theta-Al2O3 in C2/m, Mg on Al's site next to Mg on Al's site, charge 0, spin 1, on the Al site with 6 O at a mean 1.93 Å and the Al site with 6 O at a mean 1.93 Å, about Ci symmetry, nucleus: Al with 6 O at 1.87 to 1.96 Å, 1.96 Å from the atom with the most spin, mean of 2 alike by r²SCAN on HSE06 geometries (remark: the isotropic part lacks core polarization) -> ²⁷Al isotropic hyperfine coupling constant -6.82 MHz, ²⁷Al dipolar hyperfine coupling b (A_∥ = a_iso + 2b) 0.33 MHz
SiH3CH3 adsorbed on Co/Si-terminated CoSi2(110) by rev-vdW-DF2 (remark: some starts fell apart, so it may be short-lived) -> r(C–H) within the adsorbate 1.10 angstrom, r(C–Si) within the adsorbate 1.88 angstrom, longest silicon-hydrogen bond length in the adsorbate 1.50 angstrom
substitutional B on the Si site with added H near the Si4O5N2/Si(001) interface, 1.1 Å deep in Si, measured from interface 1 by HISS (remark: one site in one model; shallow levels aren't counted) -> q for all E_F within the Si band gap 0.00 e
amorphous ternary oxide containing indium and zinc in a mole ratio of 2 to 1, Zn atom (neighbours O at 1.96, 1.97, 2.01 and 2.02 Å; nearest metal Zn at 2.75 Å; 2.35 Å from the defect) at interstitial H (charge +1; as a hydroxyl; nearest metals Zn at 2.3 Å, In at 2.6 Å, In at 2.7 Å, In at 2.7 Å and In at 2.8 Å) by r²SCAN ΔSCF (remark: not checked against measurements; a learned potential made the glass; the structure isn't a minimum in HSE06; without the cell's charged background, about 0.2 eV higher per unit of positive charge) -> Zn 2p core-level binding energy shift relative to the Zn average in the defect-free film 0.38 eV
gaseous Ru(acac)2(cod), name: bis(acetylacetonato)(1,5-cyclooctadiene)ruthenium by binary-encounter-Bethe (BEB) theory on Hartree-Fock orbitals with an ωB97M-V threshold (remark: not checked against measurements) -> electron-impact TICS at 50 eV 48.5 Å², electron-impact TICS at 70 eV 52.3 Å², electron-impact TICS at 100 eV 51.8 Å², electron-impact TICS at 200 eV 42.1 Å², electron-impact TICS at 500 eV 25.2 Å², electron-impact TICS at 1000 eV 15.4 Å²
Hf(NMe2)4 adsorbed on bare anatase TiO2(001), adsorbed as the whole molecule, 0.78 per square nanometre by r²SCAN+rVV10 (remark: not checked against measurements; the real surface's reconstruction is left out; the surface is metastable, as it has a lower form; at best metastable, as a reacted form is lower in r2SCAN+rVV10; a bond of the surface opens) -> E_ad (negative values indicate attraction to the surface) -4.76 eV
non-crystalline Ga2O3, O atom (neighbours Ga at 1.79 Å (which has 4 O), Ga at 1.84 Å (4 O)), pristine, quenched model 6, 1 eV broadening, energies calibrated against the measured ZnO peak by r²SCAN with a full core hole (remark: such values missed their lab check; a learned potential made the glass) -> O K-edge XANES onset energy at σ = 0.25 Mb 531.79 eV, spectral centroid E_c of the oxygen K-edge absorption in the range 528 to 548 eV 538.21 eV, energy of the absorption maximum in the single-peaked O K-edge spectrum 533.5 eV
amorphous mixed oxide of indium, gallium and zinc in the atomic proportions 1:3:6, H atom (of a hydroxyl; nearest O at 0.979 and 1.97 Å; its O has Zn at 1.96 Å (which has 4 O), Zn at 2.00 Å (4 O), Zn at 2.21 Å (4 O)) at interstitial H (charge +1; as a hydroxyl; nearest metals Zn at 2.4 Å, Zn at 2.4 Å, Zn at 2.6 Å, Ga at 2.8 Å and Zn at 2.8 Å) by LAK on r²SCAN geometries (remark: such values missed their lab check, which had only other elements; a learned potential made the glass; includes a lasting rearrangement of the glass) -> ²H NMR quadrupolar coupling parameter C_Q 0.255 MHz, quadrupolar asymmetry parameter η_Q 0.05
amorphous ternary oxide containing gallium and zinc in a mole ratio of 1 to 1, O atom (bonded to 2 Ga and 1 Zn; 2.97 Å from the defect) at interstitial H (charge -1; as H on metal; nearest metals Zn at 1.6 Å, Zn at 1.7 Å, Ga at 2.8 Å, Ga at 3.3 Å and Zn at 3.4 Å) by HSE06 on r²SCAN geometries (remark: such values missed their lab check; a learned potential made the glass; usually not the lowest form at this charge; includes a lasting rearrangement of the glass) -> ¹⁷O C_Q 5.95 MHz
N_O with added H near the a-SiO2/a-InGaZnO4 interface, at a depth of 3.0 Å in amorphous InGaZnO4 from interface 1 by HSE06 hybrid DFT (remark: one site in one model; one charge is only metastable; the glass itself may hold the carrier; the passivant doesn't stay bonded at the defect; includes a wider rearrangement of the stack; an unsure charge correction; this method missed its lab check) -> Fermi level above the amorphous InGaZnO4 VBM at which charge states +6 and +5 have equal formation energy 2.73 eV
Si3Ge (P-4m2) with Tl on 1.04% of the Si sites (3.8×10²⁰ cm⁻³), ordered alloy, periodic array of neutral dopants, site beside 2 Si and 2 Ge, at the undoped r2SCAN lattice, site symmetry mm2, no spin-orbit coupling by r2SCAN meta-GGA (remark: not checked against measurements; another form is close in energy, and other methods may prefer it) -> valence band maximum relative to the Fermi level 0.159 eV, E_CBM − E_F 0.575 eV
amorphous mixed oxide of indium, gallium and zinc in the atomic proportions 1:2:1, Ga atom (neighbours O at 1.80, 1.83 and 1.85 Å; H at 1.65 Å; nearest metal Ga at 2.84 Å; 1.65 Å from the defect) at an O vacancy holding one H (charge 0; as H on metal; the missing O was bonded to 2 Ga and 1 Zn; nearest metals Zn at 1.7 Å, Ga at 1.9 Å, Ga at 1.9 Å, Ga at 3.1 Å and Zn at 3.3 Å) by r2SCAN meta-GGA (remark: not checked against measurements; a learned potential made the glass; it may ionize in a larger cell; this method's Ga and In couplings were 30 to 70% too small in two measured radicals; the isotropic part lacks core polarization; this form is never the stable one in HSE06) -> Ga-69 isotropic HFCC 458 MHz, smallest-magnitude principal value of the ⁶⁹Ga hyperfine tensor 432 MHz, intermediate-magnitude principal value of the ⁶⁹Ga hyperfine tensor 433 MHz, principal ⁶⁹Ga hyperfine coupling constant of largest magnitude 509 MHz
Ti-substituted ZrO2 (monoclinic, P21/c) with a Ti cation fraction of 12.5%, ε_xx = ε_yy = +2% referred to the polar phase's (111) plane, this phase's own lowest-energy orientation, one SQS realization, Zr28Ti4O64 by HSE06 on r²SCAN+rVV10 geometries (remark: not checked against measurements; the polar phase is strongly distorted) -> HOMO offset relative to the polar Pca2_1 film, with levels aligned at the anions -0.05 eV, CBM relative to the polar Pca21 film's CBM, anion-aligned -0.06 eV
SiFN(CH3)2 on Si-terminated HfSi(210) (b < c < a setting) by optB88-vdW//rev-vdW-DF2 (remark: the same calculation in rev-vdW-DF2 missed its lab check) -> E_f vs. CH4(g), NH3(g), SiH4(g), HF(g) and H2(g) -1.13 eV
gaseous SrF2, name: strontium difluoride by G0W0@ωB97X-D3(BJ)//ωB97X-D3(BJ) (remark: not checked against measurements) -> IE of occupied level 2, numbered from the top with degenerate levels merged 12.1 eV, IE of occupied level 3, numbered from the top with degenerate levels merged 12.6 eV, IE of occupied level 4, numbered from the top with degenerate levels merged 32.7 eV
MoCl5(a) → MoCl4(a) + Cl(a) on the Mo(321) surface with a preadsorbed aluminum density of 5.4 atoms/nm², surface cell area 1.11 nm² by r²SCAN+rVV10//rev-vdW-DF2 (remark: the same calculation in rev-vdW-DF2 missed its lab check on clean surfaces' barriers; the top lies below the separated reactants or products) -> E_TS relative to the gas-phase reactant -5.23 eV
reaction Rh(MeCp)(chd)* → Rh(chd)* + (MeCp)* on Rh(111) precovered with 1.3 (MeCp) per nm², 1.57 nm² cell, chd: 1,3-cyclohexadiene by harmonic transition-state theory on rev-vdW-DF2 (remark: this method missed its lab check on clean surfaces' barriers; any barrier to entering the layer is left out; the saddle is mainly another motion than the bond's breaking; may be too fast, as any rise to the separated fragments isn't counted) -> base-10 logarithm of the reaction probability per incident gas molecule at 300 °C, if not blocked by the layer -1.3
NbN in P-6m2, Ir migration by the vacancy mechanism, on N's site, paired with a vacancy of N by PBEsol on r²SCAN geometries (remark: not checked against measurements) -> solute–vacancy binding energy (positive = attractive) 1.12 eV
TaN (tantalum nitride) in P-62m, #189, Rh solute, element-rich limits at μ_i = μ_i(pure element) or where a vacancy formation energy reaches zero, other compounds neglected by RPBE on r²SCAN geometries (remark: not checked against measurements; may not be converged with the cell's size; this route is in doubt) -> Ta-rich equilibrium activation enthalpy of interstitial diffusion, with its most stable site as the zero of energy 6.18 eV, N-rich equilibrium activation enthalpy of interstitial diffusion, with its most stable site as the zero of energy 8.14 eV
reduced-density amorphous InGaZnO4 (ρ = 5.24 g cm⁻³), In atom (bonded to 5 O; 3.95 Å from the defect) at an O vacancy holding one H (charge -1; as H on metal; the missing O was bonded to 2 In and 1 Zn; nearest metals In at 1.5 Å, In at 1.8 Å, Zn at 2.1 Å, Ga at 3.3 Å and Zn at 3.5 Å) by HSE06 on r²SCAN geometries (remark: such values missed their lab check, which had only other elements; a learned potential made the glass; it may ionize in a larger cell; metals trap two of the electrons, and in HSE06 such forms are almost never as stable as charge +1) -> C_Q(¹¹⁵In) -350 MHz
Ge (germanium), Li at a substitutional site (Li(Ge)), q = -1, 2 unpaired spins by PBEsol (partly with r²SCAN force constants) + T-matrix (remark: not checked against measurements; leaves out scattering by the defect's spin or reorientation; rough, as its electronic state depends on the k-points; the host's gap nearly or wholly closes in this functional; rough, as an atom is too loosely held to be harmonic) -> minimum resonant phonon-scattering frequency, sharp or broad, from the phase shifts δ(ω) 1.2 THz
IrO2 (iridium oxide) in P4_2/mnm, #136, rutile-type structure, shear on (110) along [001], other stresses relaxed by RPBE (remark: past the first instability in r2SCAN) -> true shear stress at a shear strain of 30.3% 25.8 GPa, true shear stress at a shear strain of 31.5% 25.6 GPa, true shear stress at a shear strain of 32.4% 25.3 GPa, true shear stress at a shear strain of 33.2% 24.0 GPa
bare diamond(100), with symmetric dimers (2×1), surface C atom (bonded to 3 C, and to C of the adsorbate; 0.1 Å above the adsorbate-free surface's top heavy atom; one of 4 alike) beside intact adsorbed pyridine, areal coverage of 0.99 per square nanometer by PBEsol ΔSCF on r²SCAN+rVV10 geometries -> C 1s binding energy (referenced to the vacuum level of the adsorbate-free surface, calibrated to one measured line) 290.45 eV, C 1s relative binding energy (substrate line set to zero) -0.61 eV
OH⁻-driven cleavage of the Si-O linkage of Si(OH)3-OH in water, 1 extra explicit H2O, 1 M etchant, associative mechanism by r²SCAN-D4/SMD//B3LYP-D4 (remark: this method missed its lab check; the change with temperature is unreliable; with so few waters the barrier may be far off) -> log10(k_Eyring/s⁻¹) per bond at 80 °C with 1 mol/L etchant 5.5
aqueous scission of the Ge-Ge bond in Ge(OH)-Ge by OH⁻ at the corner of a 10-atom germanium cage terminated with H, a cluster model of Ge (111), microsolvated by 3 additional H2O, c(etchant) = 1 mol/L, direct path without an adduct by ωB97M-V/C-PCM//B3LYP-D4 (remark: this method missed its lab check; the change with temperature is unreliable; ωB97M-V's barriers for Ge and SiGe are far above those from measured etch rates) -> log10(k_Eyring/s⁻¹) per bond at 80 °C with 1 mol/L etchant -0.6
calcium- and zirconium-codoped wurtzite AlN, with 16.7% and 16.7% of cation sites occupied, respectively, (0001) film, +3% biaxial strain, one Al32Ca8Zr8N48 SQS, lowest-barrier unconstrained switching path found, 48 f.u. by r²SCAN+rVV10 (remark: not checked against measurements) -> ferroelectric switching energy barrier 34.3 meV per formula unit
amorphous ternary oxide containing indium and gallium in a mole ratio of 3 to 1, O atom (bonded to 3 In and 1 Ga; 3.29 Å from the defect) at an O vacancy (charge 0; the missing O was bonded to 3 In; nearest metals In at 1.6 Å, In at 2.2 Å, In at 2.6 Å, In at 2.8 Å and Ga at 3.0 Å) by LAK on r²SCAN geometries (remark: such values missed their lab check; a learned potential made the glass) -> ¹⁷O C_Q -1.51 MHz
cubic Y2O3 in Ia-3, Cu on Y's site, on the Y site with 6 O neighbours at a mean 2.28 Å, net spin 1 μB at charge -1 and 0 μB at charge -2 by HISS (remark: it has rearranged away from the named sites) -> generalized coordinate change ΔQ, charge states -1/-2 4.63 amu^½ Å, maximum ionic displacement between the -1 and -2 charge states 0.51 angstrom
AlF3 (aluminum fluoride), struck Al lattice atom, α-AlF3 (176 atoms, 0 K), recoil from a site with 6 F neighbours, about 3° from [0001], 52° from the closest bond, line passing 1.4 Å from the F atom 1.1 Å along the path, one MD trajectory after a 9.09 eV kick by r²SCAN molecular dynamics -> time at which the potential energy reaches its maximum 80.5 fs, PKA displacement at the potential energy maximum 1.69 angstrom, shortest Al-Al interatomic distance in the supercell during the trajectory 2.86 angstrom, shortest Al-F interatomic distance in the supercell during the trajectory 1.53 angstrom, shortest F-F interatomic distance in the supercell during the trajectory 2.23 angstrom
encounter complex for gas-phase conversion of ZrHF3 and BH3 into ZrH2F2 and BH2F by ligand exchange, total electron spin 0 by ωB97M-V//ωB97X-D3(BJ) (remark: not checked against measurements) -> H_rel (298 K, separated reactants as zero) -197.9 kJ/mol
a Si dangling bond (backed by two O and one Si) near the interface of SiO2 on Si(110), 1.4 Å into the amorphous SiO2 from interface 1, total charge 0, reaction: Si-F + H2O → Si-OH + HF by r2SCAN meta-GGA (remark: one path at one site in one model; a route with other bond changes is lower; the products have a lower arrangement; only H's modes are counted, with one too many at the saddle; not checked against measurements) -> ZPE correction to the forward barrier (H) -0.118 eV, zero-point energy correction to the forward activation energy, with deuterium -0.083 eV, zero-point vibrational energy correction to the reverse activation barrier, ordinary hydrogen (¹H) -0.082 eV, ΔZPE of the reverse barrier with deuterium -0.058 eV, zero-point vibrational energy (ZPVE) correction to the energy of reaction, with H -0.036 eV, ΔE_ZPE (reaction, D) -0.026 eV
HfC (hafnium carbide) in Fm-3m, #225, under (111)[11-2] shear, all other stress components relaxed by r2SCAN meta-GGA (remark: past the first instability in r2SCAN) -> length of the most stretched Hf–C bond at 21% shear strain 2.472 angstrom, length of the most stretched Hf–C bond at 24.5% shear strain 2.505 angstrom, length of the most stretched Hf–C bond at 28% shear strain 2.539 angstrom, length of the most stretched Hf–C bond at 31.5% shear strain 2.575 angstrom, length of the most stretched Hf–C bond at 35% shear strain 2.613 angstrom, length of the most stretched Hf–C bond at 38.5% shear strain 2.652 angstrom